Computed values

orthorhombic Ge2Zn2Zr in No. 63, (001)-oriented surface, 3.8 Å film
functional: PET-OMAD-S (machine-learned potential)
γ_surf: 1.31 J m⁻²

Pb2TeSe in Pmmm
functional: HSE
cell parameter a: 4.473 Å
lattice parameter b: 6.382 Å
cell length c: 13.45 Å
crystallographic density D_x: 8.056 g/cc
nearest-neighbor distance averaged over all atoms: 3.127 Å
mean nearest-neighbour (NN) distance of selenium for a coordination number of 6: 3.128 Å

Ti2NbIn in P4/mmm
functional: GGA-PBEsol
V/N: 17.7 A^3/atom

Ti2Ni in Fd-3m, Pd substituting for Ni, 1 in 8
functional: HSE
density of electronic states g(E) within roughly 0.4 eV on either side of the Fermi level: 0.509 states/eV per atom

rhombohedral In4P3Sb in No. 160, neutral Vac_P (site 3 of 3), 32-atom cell
functional: HSE
remark: doubtful
cell spin magnetic moment: 0.250 Bohr magnetons
maximum local spin moment: 0.034 Bohr magnetons

tetragonal GePb4Te5 in No. 79, (100)-oriented surface, 15.0 Å film
functional: HSE
nearest-neighbor distance averaged over all atoms: 2.991 Å
distance between the top and bottom atomic planes of the slab: 14.34 Å
minimum interatomic distance: 2.664 Å

K4AuCuAs2 in C2/m, Mg substituting for Au, 1 in 4
functional: r²SCAN
remark: doubtful: the k-mesh, or the interpolation on it, may be too coarse
average distance from the dopant site to its 2 nearest neighbors: 2.543 Å

orthorhombic Al3AsPSb in No. 20
functional: HSE
theoretical minimum vertical band gap: 1.845 eV

tetragonal CHfNZr in No. 119, (100)-oriented surface, 9.2 Å film
functional: r2SCAN+SOC
vacuum work function: 2.94 eV

AgNi5Se8 in I-4m2, neutral Se-on-Ni antisite (4-fold site), 28-atom cell, from the pure elements
functional: HSE
remark: doubtful: it includes the strain energy of another functional's geometry
formation energy: 1.41 eV

NbSn2S6 in C2/m
functional: rev-vdW-DF2
density of electronic states g(E) within roughly 0.4 eV on either side of the Fermi level: 0.289 states/eV per atom

orthorhombic Co5CuTi6 in No. 71, Pt_Co (site 2 of 3), 1 in 10
functional: vdW-DF2
density of electronic states g(E) within roughly 0.4 eV on either side of the Fermi level: 1.193 states/eV per atom
electron spin polarization in an energy window around E_F: 15.55 %
cell spin magnetic moment: 7.113 Bohr magnetons
maximum local spin moment: 0.888 Bohr magnetons

tetragonal BaGe2P2 in No. 105, Sr_Ba (14-fold site), 1 in 8
functional: HSE
theoretical largest eigenvalue gap in the neighborhood of the Fermi level: 1.213 eV
theoretical highest occupied to lowest unoccupied eigenvalue gap: 1.213 eV

trigonal ClFHfO6P2 in No. 156
functional: HSE06+D3
V/N: 16.5 A^3/atom

tetragonal Co4GaSc5 in No. 123, (110)-oriented surface, 8.8 Å film
functional: r²SCAN
vacuum work function: 3.96 eV

monoclinic AlNaSe2 in No. 12, neutral Vac_Se (4-fold site), 32-atom cell
functional: HSE
largest displacement of a host atom: 0.275 Å

tetragonal PdPtSn4 in No. 123, neutral Pd_i, 24-atom cell, from the pure elements
functional: MACE-MPA-0 (machine-learned potential)
formation energy: 0.10 eV

orthorhombic O4TiV in No. 26, neutral Va_V, 24-atom cell, from the pure elements
functional: TM
remark: doubtful: it includes the strain energy of another functional's geometry
formation energy: 6.24 eV

tetragonal AsF5K2O in No. 107
functional: GGA-PBEsol
m_e*: 0.85 m_0

tetragonal Al5MgPt in No. 123
functional: r²SCAN
density of electronic states g(E) within roughly 0.4 eV on either side of the Fermi level: 0.310 states/eV per atom

tetragonal BaMg2Si2Sr in No. 99, Sb_Si (site 2 of 2), 1 in 16
functional: TM
remark: doubtful
density of electronic states g(E) within roughly 0.4 eV on either side of the Fermi level: 0.294 states/eV per atom

trigonal NiSe2 in No. 164, two-dimensional structure, 1 layer
functional: HISS
theoretical bandgap: 0.58 eV

tetragonal Cd3MgTe4 in No. 121, neutral Vac_Cd (site 2 of 2), 32-atom cell, from the pure elements
functional: PET-OMat-S (machine-learned potential)
formation energy: 2.49 eV

YNbSi in P4/nmm, (100) surface, 5.9 Å film
functional: GGA-PBEsol
theoretical bandgap: 0.00 eV